Computed values

crystal	space group	system	functional	remark	result
Sr3HfTi2O9	P4/mmm	+1.6% biaxial strain in the (110) plane	r2SCAN meta-GGA	-	strain energy 6.923 meV atom⁻¹; mean biaxial stress (tension positive) 5.601 GPa
PbZrO₃	Amm2	+0.75% [010] uniaxial strain	DFT (PBEsol)	-	strain energy 0.409 meV atom⁻¹; uniaxial stress σ (positive in tension) 1.344 GPa
PtCoOSe	R3m	biaxially strained by +1.6% in the (0001) plane, cell otherwise fixed	PET-OMat-S (machine-learned potential)	-	strain energy 4.464 meV atom⁻¹; mean biaxial stress (tension positive) 2.795 GPa
rutile SnO2	P42/mnm	+1% biaxial strain in the (001) plane	MACE-MPA-0 (machine-learned potential)	-	strain energy 2.013 meV atom⁻¹; mean biaxial stress (tension positive) 2.545 GPa
TaSiC₂	Pm	biaxially strained by +2% in the (001) plane, cell otherwise fixed	MACE-MPA-0 (machine-learned potential)	-	strain energy 11.06 meV atom⁻¹; mean biaxial stress (tension positive) 6.847 GPa
wurtzite GaN	P63mc	+4.5% biaxial strain in the (0001) plane, other dimensions held	DFT-LDA	-	strain energy 62.91 meV atom⁻¹; mean biaxial stress (tension positive) 18.01 GPa
Ga7P4As3	R3	+1% biaxial strain in the (0001) plane	PET-MAD-S 1.6 (machine-learned potential)	-	strain energy 2.236 meV atom⁻¹; mean biaxial stress (tension positive) 1.627 GPa
MoSSe	P-3m1	-4.5% biaxial strain in the (0001) plane	GFN1-xTB (tight binding)	doubtful: it relaxed to a cell whose proportions differ from the given one's by over 8%	strain energy 44.04 meV atom⁻¹; mean biaxial stress (tension positive) -8.818 GPa
Au₃Ag₂Sn	C2/m	(001) plane strained biaxially by +2.4%	DFT (PBEsol)	doubtful	strain energy 12.72 meV atom⁻¹
stishovite (SiO₂)	-	+2.4% [110] uniaxial strain	DFT-LDA	-	strain energy 7.768 meV atom⁻¹; uniaxial stress σ (positive in tension) 13.08 GPa
InGa₂Al₂Sb₅	R3m	under +1.8% shear between [112̄0] and [11̄00]	DFT (PBEsol)	-	strain energy 0.867 meV atom⁻¹; shear stress component 0.520 GPa
Mg₂Cd₂SSeTe₂	Pmm2	(001) plane strained biaxially by -1%	r2SCAN meta-GGA	-	strain energy 0.904 meV atom⁻¹; mean biaxial stress (tension positive) -0.448 GPa